Simulation summary

Within r2SCAN meta-GGA, Li3Co5O10 (C2/m) is found to have a mass density of 4.93 g/cm^3, a signed distance to the hull of all other phases (positive above) of 28 meV per atom, an energy of cohesion of 4.70 eV per atom and a DOS at EF of 0.20 per eV per atom.
Li3InCl6 (Fmmm) was studied in r²SCAN+rVV10, where its mass density equals 2.82 g/cm^3, its signed distance to the hull of all other phases (positive above) equals 13 meV per atom and its energy of cohesion equals 3.39 eV per atom.
Within DFT (PBE), YbAu2In (Fm-3m) is found to have a mass density of 13.05 g/cm^3, a signed distance to the hull of all other phases (positive above) of -2 meV per atom, an energy of cohesion of 3.16 eV per atom and a DOS at EF of 0.73 per eV per atom.
PuPt2 (Fd-3m) was studied in DFT (PBE), where its mass density equals 18.29 g/cm^3, its signed distance to the hull of all other phases (positive above) equals -84 meV per atom, its energy of cohesion equals 5.65 eV per atom and its DOS at EF equals 3.20 per eV per atom.
Within r2SCAN meta-GGA, Cs2PtSb2 (Cmmm) is found to have a mass density of 5.95 g/cm^3, a signed distance to the hull of all other phases (positive above) of 38 meV per atom, an energy of cohesion of 3.01 eV per atom and a DOS at EF of 0.36 per eV per atom.
BaPbF6 (R-3) was studied in r²SCAN+rVV10, where its mass density equals 6.52 g/cm^3, its signed distance to the hull of all other phases (positive above) equals -24 meV per atom and its energy of cohesion equals 4.34 eV per atom.
Within r²SCAN+rVV10, AgAuIn2Se4 (Pc) is found to have a mass density of 6.51 g/cm^3, a signed distance to the hull of all other phases (positive above) of 46 meV per atom and an energy of cohesion of 3.31 eV per atom.
Within r2SCAN meta-GGA, Bi3O4Cl (P4/mmm) is found to have a mass density of 8.61 g/cm^3, a signed distance to the hull of all other phases (positive above) of -1 meV per atom and an energy of cohesion of 3.79 eV per atom.
Within r2SCAN meta-GGA, (NH4)2NaCrF6 (Fm-3m) is found to have a mass density of 2.46 g/cm^3 and an energy of cohesion of 3.79 eV per atom.
K2RhTl (Fm-3m) was studied in r2SCAN meta-GGA, where its mass density equals 5.30 g/cm^3, its energy of cohesion equals 1.74 eV per atom and its DOS at EF equals 0.431 per eV per atom.
Within r2SCAN meta-GGA, glaserite-type Rb3YV2O8 is found to have a mass density of 3.91 g/cm^3, a signed distance to the hull of all other phases (positive above) of -32 meV per atom and an energy of cohesion of 5.54 eV per atom.
Within r²SCAN+rVV10, Ag3AuTe2 (P21) is found to have a mass density of 9.28 g/cm^3, a signed distance to the hull of all other phases (positive above) of 25 meV per atom and an energy of cohesion of 3.11 eV per atom. When Ag3AuTe2 (petzite, cubic, I4132) is measured, the density is 9.214 g/cm³ (298 K, X-ray density).
Within r²SCAN+rVV10, Rb4BiSnI3 (P-3m1) is found to have a mass density of 4.35 g/cm^3, a signed distance to the hull of all other phases (positive above) of 30 meV per atom and an energy of cohesion of 2.75 eV per atom.
Within r²SCAN+rVV10, BaPdS2 (Cmcm) is found to have a mass density of 5.05 g/cm^3 and an energy of cohesion of 4.65 eV per atom.
Within r²SCAN+rVV10, KVCl6 (F-43m) is found to have a mass density of 2.33 g/cm^3, a signed distance to the hull of all other phases (positive above) of 42 meV per atom and an energy of cohesion of 3.24 eV per atom.
Hg2FeWO6 (C2/m) was studied in r²SCAN+U, where its mass density equals 5.09 g/cm^3 and its signed distance to the hull of all other phases (positive above) equals 200 meV per atom.
LiGd2TaO6 (P21/c) was studied in DFT (PBE), where its mass density equals 7.96 g/cm^3, its signed distance to the hull of all other phases (positive above) equals 30 meV per atom and its energy of cohesion equals 6.68 eV per atom.
Within r²SCAN+D4, SbAsS2F2 (Pmc21) is found to have a mass density of 4.05 g/cm^3 and a signed distance to the hull of all other phases (positive above) of 86 meV per atom.
Within r²SCAN+U+rVV10, V3O5(OH) (Cm) is found to have a mass density of 4.32 g/cm^3.
LuB2C2 (Pbam) was studied in DFT (PBEsol), where its mass density equals 7.53 g/cm^3 and its DOS at EF equals 0.17 per eV per atom.
Within r2SCAN meta-GGA, LiSnMoF6 (Cm) is found to have a mass density of 4.17 g/cm^3, a signed distance to the hull of all other phases (positive above) of 57 meV per atom and an energy of cohesion of 4.36 eV per atom.
Gd2PdZn (Fm-3m) was studied in DFT (PBE), where its mass density equals 8.79 g/cm^3, its signed distance to the hull of all other phases (positive above) equals 32 meV per atom, its energy of cohesion equals 3.63 eV per atom and its DOS at EF equals 0.59 per eV per atom.
LiEuAlO3 (Cc) was studied in r2SCAN meta-GGA, where its mass density equals 5.03 g/cm^3, its signed distance to the hull of all other phases (positive above) equals 82 meV per atom and its energy of cohesion equals 5.55 eV per atom.
KFe2O3 (P21/m) was studied in r²SCAN+U, where its mass density equals 4.64 g/cm^3.
SrSe11O23 (Pc) was studied in r²SCAN+rVV10, where its mass density equals 4.30 g/cm^3, its signed distance to the hull of all other phases (positive above) equals 29 meV per atom and its energy of cohesion equals 3.70 eV per atom.
CdMn4Se5 (I-4) was studied in r²SCAN+rVV10, where its mass density equals 4.77 g/cm^3 and its energy of cohesion equals 3.73 eV per atom.
La4AsP2 (Cmc21) was studied in r2SCAN meta-GGA, where its mass density equals 5.51 g/cm^3, its signed distance to the hull of all other phases (positive above) equals 33 meV per atom, its energy of cohesion equals 5.17 eV per atom and its DOS at EF equals 0.59 per eV per atom.
Ni2CoTeO6 (R-3) was studied in r2SCAN meta-GGA, where its mass density equals 6.36 g/cm^3 and its energy of cohesion equals 4.50 eV per atom.
Within r²SCAN+rVV10, 1T-ZrS2 is found to have a mass density of 3.76 g/cm^3, a signed distance to the hull of all other phases (positive above) of -55 meV per atom and an energy of cohesion of 5.84 eV per atom. When ZrS2 (P-3m1) is measured, the density is 3.87 g/cm³ (hexagonal) and the cohesive energy is 5.98 eV per atom (heats of formation).
Within r2SCAN meta-GGA, LaNi8 (R-3m) is found to have a mass density of 8.59 g/cm^3, a signed distance to the hull of all other phases (positive above) of 119 meV per atom, an energy of cohesion of 4.61 eV per atom and a DOS at EF of 0.84 per eV per atom.
Within r2SCAN meta-GGA, HfW2C3 (P-3m1) is found to have a mass density of 14.70 g/cm^3, a signed distance to the hull of all other phases (positive above) of 268 meV per atom, an energy of cohesion of 7.74 eV per atom and a DOS at EF of 0.44 per eV per atom.
U2Ti (P6/mmm) was studied in r2SCAN meta-GGA, where its mass density equals 16.00 g/cm^3, its signed distance to the hull of all other phases (positive above) equals -99 meV per atom, its energy of cohesion equals 5.30 eV per atom and its DOS at EF equals 1.39 per eV per atom. As measured, it has a density of 15.2 g/cm³.